First-principles data

PBEsol run on Si: the Si(001) surface with 6 F added, structure 3ceef3 finished: total energy change from the initial state = -3.08 eV